formula; system; method; interatomic distance from rhenium to the carbon atom of the leaving ligand in the reactant [Å]; cumulative Wiberg-Mayer bond order of the leaving ligand to the remaining fragment; relaxed stretching force constant of the bond being broken [N/m]; net Bader charge on the leaving group in the reactant [e]; non-ZPE-corrected dissociation energy to fragments in their unrelaxed geometries [kJ/mol]
the gas-phase reaction ReCp(CO)2(thf) → ReCp(CO)(thf) + CO; thf: tetrahydrofuran; PBE0-D3(BJ); 1.884; 1.30; 414; -0.43; 356
the gas-phase reaction ReO3Me → ReO3 + Me; -; PBE0-D3(BJ); 2.067; 0.85; 270; -0.21; 380
the gas-phase reaction ReCp(CO)2(PMe3) → ReCp(CO)(PMe3) + CO; -; PBE0-D3(BJ); 1.888; 1.27; 425; -0.42; 372
gas-phase reaction ReCl(CO)5 → ReCl(CO)4 + CO; -; PBE0-D3(BJ); 2.003; 0.79; 235; -0.13; 202
gas-phase reaction ReCp(CO)3 → ReCp(CO)2 + CO; -; PBE0-D3(BJ); 1.908; 1.14; 394; -0.31; 337